[rev-vdW-DF2] alpha-PbO (space group P4/nmm), sheet, 3 layers: cleaving energy = 0.29 J/m²